Calculated properties

Q: What does r2SCAN+rVV10 give for the etch step (*O)2SiF2 + HF(g) + H2O(g) → (*O)SiF3 + *OH + H2O(g) (HF breaking the Si-O back bond, with H2O as the proton's relay; once the site has reacted with 1 HF) on a-SiO₂ slab carrying 1.4 free OH per nm² of surface (Si site with initial bond lengths Si-F 1.58, 1.58 Å and Si-O 1.59, 1.61 Å, breaking the 1.61 Å bond, 1.45 nm² cell) (remark: one patch of a glass that a learned potential made; one site of one small amorphous model; the surface is metastable, as it has a lower form)?
A: The slab HOMO energy vs. vacuum before the reaction step is -8.19 eV and the slab LUMO energy vs. vacuum before the reaction step is -2.19 eV.

Task: estimate the r2SCAN+rVV10 result for the etch step (*Ge)(*GeH)2Ge(CH3) + H2O(g) → (*Ge)(*GeH)Ge(CH3)(OH) + *GeH2 (H2O breaking the Ge-Ge chain bond) on Ge(110) surface with each topmost Ge atom bonded to one H atom (A_cell = 1.36 nm²) (remark: its k-points omit Γ, so the gap may be too wide).
Answer: slab HOMO energy vs. vacuum before the reaction step -4.87 eV and slab LUMO energy vs. vacuum before the reaction step -2.74 eV